Simulation summary

We ran r²SCAN+rVV10 on SrHf2Se4 (strontium hafnium selenide) (space group No. 63) and found that its ΔEf is -1.63 eV/atom.
When BaPtGe (space group P213) is calculated with DFT-PBE, the mass per unit volume is 8.41 g/cm^3, the signed distance to the hull of all other phases (positive above) is -180 meV atom⁻¹, the E_coh per atom is 4.63 eV/atom and the electronic density of states at the Fermi level N(EF) is 0.22 per eV per atom.
When (SOF2)(CSF4) (space group No. 1) is calculated with r²SCAN+D4, the mass per unit volume is 2.15 g/cm^3 and the signed distance to the hull of all other phases (positive above) is 179 meV atom⁻¹.
We ran DFT-r2SCAN on defect antifluorite Li6CoO4 and found that its calculated E_gap is 1.70 eV.
We ran r²SCAN+rVV10 on intermetallic EuZnBi2 (space group No. 139) and found that its total magnetic moment per atom is 0.00 Bohr magnetons per atom.
We ran r²SCAN+rVV10 on Ag2PdCl6 (silver palladium chloride) (space group No. 162) and found that its total magnetic moment per atom is 0.00 Bohr magnetons per atom.
We ran r²SCANh on KMn4AsS3 (space group No. 38) and found that its total magnetic moment per atom is 0.00 Bohr magnetons per atom.
We ran DFT-r2SCAN on La2MnGaO6 (lanthanum manganese gallium oxide) (space group No. 139) and found that its mean atomic volume is 11.8 Å3/atom.
Measurements on HfN (Fm-3m) find a bulk modulus of 306 GPa (rock salt). When delta-hafnium nitride is calculated with DFT-PBE, the incompressibility is 265 GPa.
When Mn2RhP2 (space group P-4m2) is calculated with DFT-r2SCAN, the mean atomic volume is 14.2 Å3/atom.
When Sr7Ti2O11 (space group I4/mmm) is calculated with DFT-r2SCAN, the total magnetic moment per atom is 0.00 Bohr magnetons per atom.
When intermetallic Li3Sc3Ni2Sn3 (space group No. 119) is calculated with DFT-r2SCAN, the total magnetic moment per atom is 0.00 Bohr magnetons per atom.
We ran r²SCAN+U+rVV10 on tungsten trifluoride (WF3) (space group No. 12) and found that its calculated E_gap is 3.88 eV.
When TaW2 (space group C2/m) is calculated with DFT-PBE, the total magnetic moment per atom is 0.00 Bohr magnetons per atom.
When KIr2SbAs (space group No. 129) is calculated with DFT-r2SCAN, the incompressibility is 52 GPa.
We ran DFT-HSE06 on Cs2RbTaS4 (cesium rubidium tantalum sulfide) (space group No. 62) and found that its calculated direct band gap is 3.98 eV, its calculated Eg (with SOC) is 3.96 eV, its mass per unit volume is 3.76 g/cm^3 and its signed distance to the hull of all other phases (positive above) is 8 meV atom⁻¹.
We ran DFT-HSE06 on Rb4OI2 (space group I4/mmm) and found that its calculated direct band gap is 2.02 eV.
When CuMnO4 (space group Cmcm) is calculated with DFT-r2SCAN, the ΔEf is -1.16 eV/atom.
We ran rev-vdW-DF2 on SiHBr3·H2O (space group No. 1) and found that its mean atomic volume is 18.7 Å3/atom.
When KLaSe2 (potassium lanthanum selenide) (space group No. 166) is calculated with DFT-HSE06, the calculated direct band gap is 3.41 eV.
We ran r²SCAN+D3 on CaF2·5H2O (space group P1) and found that its ΔEf is -1.56 eV/atom.
We ran DFT-r2SCAN on LiV3O6 (lithium vanadium oxide) (space group No. 8) and found that its mean atomic volume is 9.8 Å3/atom.
We ran DFT-r2SCAN on KCuNiSe2 (potassium copper nickel selenide) (space group No. 119) and found that its mass per unit volume is 4.97 g/cm^3, its signed distance to the hull of all other phases (positive above) is 47 meV atom⁻¹, its E_coh per atom is 3.51 eV/atom and its electronic density of states at the Fermi level N(EF) is 0.62 per eV per atom.
When Li2GeWO6 (space group No. 34) is calculated with DFT-r2SCAN, the mass per unit volume is 6.03 g/cm^3 and the E_coh per atom is 5.39 eV/atom.